Simulation summary

Fe2Co4AlGe (iron cobalt aluminum germanide) (P4/mmm), (112) surface plane | DFT-r2SCAN | work function Φ: 4.67 eV
HfTi2O6 (hafnium titanium oxide) (Pbcn) | DFT-r2SCAN | total magnetic moment per atom: 0.00 Bohr magnetons per atom
Mg5CrAs4 (magnesium chromium arsenide) (Pmmn) | r²SCAN+rVV10 | largest site-resolved magnetic moment: 3.21 μ_B | Js: 0.00 T | magnitude of the spin polarisation P at the Fermi energy: 0.00 % | energy gain of the FM state over the most stable alternative spin configuration: -7 meV per magnetic atom
NaCdInBi2 (P2/m), (11-1) surface | r²SCAN+rVV10 | E_surf: 0.36 J/m²
InAlSe2S (P61) | r²SCAN+rVV10 | D_calc: 4.38 g/cm^3 | energy above the convex hull of competing phases: 13 meV per atom | cohesive energy of the solid: 3.89 eV atom⁻¹
RbTlO2 (rubidium thallium oxide) (I-42d) | DFT-r2SCAN | total magnetic moment per atom: 0.00 Bohr magnetons per atom
TiOs3O8 (titanium osmium oxide) (Immm) | DFT-r2SCAN (remark: the magnetic order is undecided) | total magnetic moment per atom: 0.04 Bohr magnetons per atom
Hf2B (hafnium boride) (Pnma) | DFT-r2SCAN | E_f: -0.51 eV atom⁻¹